1. heterobilayer with GaSe on top of polar CuBiP2Se6, √3×√3 GaSe on the Cu-free side of the 1×1 polar layer, rotated 30°, polar layer strained to match and polarized away from the interface: optB86b-vdW (remark: not checked against measurements) valence band maximum with respect to the top-surface vacuum level -5.810 eV, conduction band edge E_c relative to the vacuum level on the upper side -4.671 eV
2. bilayer of BiTeI (Te-Bi-I from the bottom) on BiTeI (I-Bi-Te from the bottom) in AcB CbA stacking, site order: bottom to top, uppercase = anion: HSE06 on r2SCAN+rVV10 geometries (remark: not checked against measurements) vacuum-aligned VBM at Γ (upper-side vacuum) -6.061 eV, layer 1 character of the valence-band maximum (bottom layer = 1) 50 %, layer 2 character of the valence-band maximum (bottom layer = 1) 50 %, zone-center conduction-band minimum (CBM) measured from the upper-surface vacuum level -4.305 eV, layer 1 contribution to the CBM (layers counted from the bottom) 50 %, layer 2 contribution to the CBM (layers counted from the bottom) 50 %
3. bilayer of GaSe-type GaInSe2 (Se-Ga-In-Se from the bottom) in AbbA BaaB stacking, site order: bottom to top, uppercase = anion: HSE06 on r2SCAN+rVV10 geometries (remark: not checked against measurements) valence-band maximum (VBM) aligned to the vacuum above the slab (at a fraction 0.17 of the Γ→M line) -6.331 eV, layer 1 character of the valence-band maximum (bottom layer = 1) 34 %, layer 2 character of the valence-band maximum (bottom layer = 1) 66 %, zone-center conduction-band minimum (CBM) measured from the upper-surface vacuum level -4.465 eV, layer 1 contribution to the CBM (layers counted from the bottom) 72 %, layer 2 contribution to the CBM (layers counted from the bottom) 28 %
4. double-layer WSi2N4 with no interlayer rotation and AbBcBbA BcCaCcB stacking order, compressive normal stress of 1 GPa across the layers, letters run bottom to top, capital letters denote anions: DFT (LDA) (remark: not checked against measurements) valence band maximum with respect to the top-surface vacuum level -5.124 eV, conduction band edge E_c relative to the vacuum level on the upper side -3.271 eV
5. Al2Se3/Al2Se3 bilayer with α-In2Se3-type layers, octahedral sides outward and stacking sequence AcBbA BcCaB, site order: bottom to top, uppercase = anion: r2SCAN+rVV10 (remark: not checked against measurements) valence-band maximum (VBM) aligned to the vacuum above the slab (at a fraction 0.24 of the Γ→M line) -6.848 eV, layer 1 character of the valence-band maximum (bottom layer = 1) 99 %, layer 2 character of the valence-band maximum (bottom layer = 1) 1 %, E_CBM(M) − E_vac (top side) -4.948 eV, layer 1 contribution to the CBM (layers counted from the bottom) 28 %, layer 2 contribution to the CBM (layers counted from the bottom) 72 %
6. monolayer SnS2 on a polar monolayer of α-In2Se3-type Al2Se3, 1×1 on 1×1 cells, the polar layer strained to fit, the polar layer's dipole away from SnS2, which lies on its sixfold side: rev-vdW-DF2 (remark: not checked against measurements) valence band maximum with respect to the top-surface vacuum level -6.533 eV, conduction band edge E_c relative to the vacuum level on the upper side -5.456 eV
7. stack of 6 MoS2 monolayers in AbA CaC AbA BcB AbA BcB order, site order: bottom to top, uppercase = anion: HSE06 on r2SCAN+rVV10 geometries (remark: not checked against measurements) vacuum-aligned VBM at Γ (upper-side vacuum) -5.774 eV, layer 1 character of the valence-band maximum (bottom layer = 1) 1 %, layer 2 character of the valence-band maximum (bottom layer = 1) 8 %, layer 3 character of the valence-band maximum (bottom layer = 1) 25 %, layer 4 character of the valence-band maximum (bottom layer = 1) 38 %, layer 5 character of the valence-band maximum (bottom layer = 1) 22 %
8. a bilayer of MoSiGeN4 (N-Ge-N-Mo-N-Si-N from the bottom) on WSi2N4 in AbBcBbA BcCaCcB stacking, sites lettered from the bottom, anions in capitals, strained to a common lattice: DFT (LDA) (remark: not checked against measurements) valence band maximum with respect to the top-surface vacuum level -4.561 eV, conduction band edge E_c relative to the vacuum level on the upper side -3.935 eV
9. a parallel bilayer of CdI2-type ZnBr2 on SnSe2 in AbC BcA stacking, sites lettered from the bottom, anions in capitals, strained to a common lattice: HSE06 on r2SCAN+rVV10 geometries (remark: not checked against measurements) valence-band maximum (VBM) aligned to the vacuum above the slab (at a fraction 0.24 of the Γ→M line) -6.376 eV, layer 1 character of the valence-band maximum (bottom layer = 1) 100 %, layer 2 character of the valence-band maximum (bottom layer = 1) 0.00 %, E_CBM(M) − E_vac (top side) -4.967 eV, layer 1 contribution to the CBM (layers counted from the bottom) 99 %, layer 2 contribution to the CBM (layers counted from the bottom) 1 %
10. a 5-layer stack of InSe in AbbA BccB AbbA CaaC AbbA stacking, sites lettered from the bottom, anions in capitals: rev-vdW-DF2 with spin-orbit coupling (remark: not checked against measurements) vacuum-aligned VBM (upper-side vacuum as zero, at 0.12 of the Γ-to-K path) -5.559 eV, layer 1 character of the valence-band maximum (bottom layer = 1) 12 %, layer 2 character of the valence-band maximum (bottom layer = 1) 24 %, layer 3 character of the valence-band maximum (bottom layer = 1) 30 %, layer 4 character of the valence-band maximum (bottom layer = 1) 24 %, layer 5 character of the valence-band maximum (bottom layer = 1) 11 %
11. AbA BcB-stacked Janus bilayer MoSSe (Se-Mo-S/S-Mo-Se), biaxially strained by -2%, stacking written from the bottom layer up, anion sites capitalized: DFT (LDA) (remark: not checked against measurements) valence band maximum with respect to the top-surface vacuum level -4.915 eV, conduction band edge E_c relative to the vacuum level on the upper side -4.046 eV
12. bilayer of GaSe-type GaInS2 (S-Ga-In-S from the bottom) on SnS2 in AbC AbbA stacking, stacking listed bottom to top, anions in uppercase, layers strained to a common in-plane lattice constant: HSE06 on r2SCAN+rVV10 geometries (remark: not checked against measurements) vacuum-aligned VBM (upper-side vacuum as zero, at 0.28 of the Γ-to-K path) -7.116 eV, layer 1 character of the valence-band maximum (bottom layer = 1) 8 %, layer 2 character of the valence-band maximum (bottom layer = 1) 92 %, E_CBM(M) − E_vac (top side) -5.428 eV, layer 1 contribution to the CBM (layers counted from the bottom) 98 %, layer 2 contribution to the CBM (layers counted from the bottom) 2 %
13. bilayer of H-WSTe (S-W-Te from the bottom) on H-WSTe (Te-W-S from the bottom) in AbA BcB stacking, site order: bottom to top, uppercase = anion: rev-vdW-DF2 (remark: not checked against measurements) valence band maximum with respect to the top-surface vacuum level -3.839 eV, conduction band edge E_c relative to the vacuum level on the upper side -3.403 eV
14. AbbA BcA-stacked ZrSSe/GaSe heterobilayer with ZrSSe on top (S-Zr-Se from the bottom), stacking listed bottom to top, anions in uppercase, layers strained to a common in-plane lattice constant: rev-vdW-DF2 with spin-orbit coupling (remark: not checked against measurements) vacuum-aligned VBM at Γ (upper-side vacuum) -5.990 eV, layer 1 character of the valence-band maximum (bottom layer = 1) 2 %, layer 2 character of the valence-band maximum (bottom layer = 1) 98 %, E_CBM(M) − E_vac (top side) -5.366 eV, layer 1 contribution to the CBM (layers counted from the bottom) 1 %, layer 2 contribution to the CBM (layers counted from the bottom) 99 %
15. bilayer of PtSSe (Se-Pt-S from the bottom) on PtS2 in AbC BaC stacking, stacking listed bottom to top, anions in uppercase, layers strained to a common in-plane lattice constant: optB86b-vdW (remark: not checked against measurements) valence band maximum with respect to the top-surface vacuum level -6.354 eV, conduction band edge E_c relative to the vacuum level on the upper side -5.439 eV
16. an α-In2Se3-type monolayer of GaInSe3 (Se-Ga-Se-In-Se from the bottom), the polar form is the one with its fourfold metal below, in the reversed form with its fourfold metal above, on the polar form's lattice: DFT (LDA) (remark: not checked against measurements) valence band maximum with respect to the top-surface vacuum level -5.333 eV, conduction band edge E_c relative to the vacuum level on the upper side -4.289 eV
17. bilayer of SnSSe (S-Sn-Se from the bottom) on SnSSe (Se-Sn-S from the bottom) in AcB AcB stacking, site order: bottom to top, uppercase = anion: r2SCAN+rVV10 (remark: not checked against measurements) valence-band maximum (VBM) aligned to the vacuum above the slab (at a fraction 0.08 of the Γ→M line) -6.368 eV, layer 1 character of the valence-band maximum (bottom layer = 1) 50 %, layer 2 character of the valence-band maximum (bottom layer = 1) 50 %, E_CBM(M) − E_vac (top side) -5.126 eV, layer 1 contribution to the CBM (layers counted from the bottom) 50 %, layer 2 contribution to the CBM (layers counted from the bottom) 50 %
18. a 4-layer stack of GaS in AbbA BaaB AccA CaaC stacking, sites lettered from the bottom, anions in capitals: rev-vdW-DF2 with spin-orbit coupling (remark: not checked against measurements) vacuum-aligned VBM (upper-side vacuum as zero, at 0.10 of the Γ-to-K path) -5.933 eV, layer 1 character of the valence-band maximum (bottom layer = 1) 13 %, layer 2 character of the valence-band maximum (bottom layer = 1) 36 %, layer 3 character of the valence-band maximum (bottom layer = 1) 38 %, layer 4 character of the valence-band maximum (bottom layer = 1) 14 %, zone-center conduction-band minimum (CBM) measured from the upper-surface vacuum level -4.179 eV